First-principles data

We ran DFT-PBEsol on a kink in a ledge lying along [1-11] on the (110) surface plane of ruthenium monoaluminide (RuAl) in Pm-3m (unreconstructed vicinal (10 7 -2) surface, kink spacing 12.0 Å, terrace width 8.9 Å, kink with 0.5 extra Al atoms relative to bulk and terraces, Ru atom with 13 neighbours within 3.09 Å) and found that its z − z_bulk (z along the outward normal of the vicinal surface) is 0.02 Å, its mean bond strain with respect to the bulk crystal is -0.1 % and its mean energy of the filled d states (EF set to zero) is -2.26 eV.

When a shorted capacitor of tetragonal (P4mm) BaTiO3 (001) between Au(001) electrodes (17 cation planes thick, ending in BaO, fcc Au strained to fit the film, abrupt single-domain model) is calculated with self-consistent HSE06 on r2SCAN+rVV10 geometries (remark: not checked against measurements; a hybrid is unreliable in the metal), the out-of-plane electric field in the film (negative when opposite to the polarization) is -2.1 MV/cm.

We ran RPBE ΔSCF on r2SCAN+rVV10 geometries on an N atom (bonded to H, C and Si; donating an H bond to O; one of 2 alike) of intact adsorbed SiH2(NHtBu)2 on Ru(0001), with a quarter layer of O in hcp hollows (2×2) (coverage 0.57 per nm²) (remark: not checked against measurements; at best metastable, as a reacted form is lower) and found that its core-level N 1s binding-energy shift (relative to N bonded to H, C and Si in gaseous SiH2(NHtBu)2, after adding the adsorbate-free surface's work function) is -0.62 eV.

When a single Co atom adsorbed on V(110) is calculated with DFT-PBEsol (remark: functionals disagree on its spin), the nearest V neighbor distance in the transition-state geometry of the most favorable hop is 2.14 Å, the height above the topmost atom of the clean surface at the saddle point of the lowest-barrier hop is 1.60 Å, the Bader charge in the transition state (TS) of the easiest hop is -0.61 e and the absolute Hirshfeld spin moment of the adatom at the saddle point of the easiest hop is 0.00 Bohr magnetons.

We ran r2SCAN+rVV10 on Mo on Ga's site in GaAlSb2 in P-4m2 (an ordered alloy) (remark: the spin is unsure) and found that its unpaired electron number in the q = +1 state is 2 and its Mo local moment for q = +1 (PAW sphere) is 1.91 Bohr magnetons.

We ran r2SCAN-D4/SMD//B3LYP-D4 on the reaction in water in which H2O2, acting with NH3, oxidizes the Ge–Si bond of GeH2(OH)-SiH3 (a molecular model of SiGe) (nonconcerted oxidation, 3 additional explicit H₂O, 1 M preformed etchant complex) (remark: this method missed its lab check; ωB97M-V's barriers for Ge and SiGe are far above those from measured etch rates) and found that its ΔG‡(25 °C, largest rise from reactants or any earlier minimum) is 44.7 kJ/mol and its log₁₀(k_TST/s⁻¹) per bond (25 °C, [preassociated etchant] = 1 M) is 5.0.

We ran DD-PBE0 on r2SCAN geometries on an Co atom inserted into amorphous TeO2 (q = +2, midgap Fermi level, mean over the most stable site in each supercell) (remark: not checked against measurements; a learned potential made the glass) and found that its incorporation energy relative to an isolated Co atom is -4.81 eV.

We ran DFT-PBEsol on Nb randomly substituted for Ti in titanium disilicide (TiSi2) in Fddd (6.2 defects per 100 lattice sites, i.e. 19% of the Ti sublattice) and found that its shortest Nb–Nb distance is 3.18 Å, its smallest separation between any niobium atom and its nearest titanium neighbour is 3.17 Å, its smallest separation between any niobium atom and its nearest silicon neighbour is 2.56 Å, its shortest Ti–Ti distance is 3.17 Å, its smallest separation between any titanium atom and its nearest silicon neighbour is 2.52 Å and its shortest Si–Si distance is 2.49 Å.

When N GB diffusion in bcc Mo (along the Σ3(111)[1-10] STGB) is calculated with DFT-r2SCAN (remark: this method missed its lab check), the activation energy for migration of interstitial N along [1-10] is 1.89 eV and the activation energy for migration of interstitial N along [11-2] is 1.93 eV.

When lanthanum and niobium co-doped tetragonal-phase ZrO2 (P42/nmc), at 6.25% and 6.25% of cation sites, respectively (on a (001) polar-phase template at 0% epitaxial strain, in its own energetically favored orientation, one Zr28La2Nb2O64 quasirandom configuration) is calculated with r2SCAN+rVV10 (remark: not checked against measurements), the computed Eg (counting any defect levels) is 3.74 eV.

When an O atom (bonded to 1 In and 2 Ga; 1.86 Å from the defect) at interstitial H (charge +1; as a hydroxyl; nearest metals Ga at 2.4 Å, Ga at 2.4 Å, Ga at 2.7 Å, In at 3.1 Å and Ga at 3.1 Å) in amorphous mixed oxide of indium, gallium and zinc in the atomic proportions 1:4:1 is calculated with DFT-r2SCAN (remark: such values missed their lab check; a learned potential made the glass), the electric quadrupole coupling constant C_Q of the O-17 nucleus is 4.30 MHz and the EFG tensor asymmetry is 0.50.

We ran DFT-r2SCAN on Co_La in hexagonal lanthanum sesquioxide in P-3m1 (μ_tot(q = -1) = 3 μB, μ_tot(q = -2) = 2 μB, q = -2 in a metastable atomic configuration) (remark: it has rearranged away from the named sites; the carrier changes its orbital on the way; a real capture probably passes through an excited state; one vibration describes it poorly; from an extrapolated curve; such barriers missed their lab check, and real ones can be far lower) and found that its classical barrier to electron trapping by the defect in charge state -1, from configuration-coordinate curves is 0.05 eV and its nonradiative electron capture barrier in the Marcus approximation, charge state -1 before capture is 0.03 eV.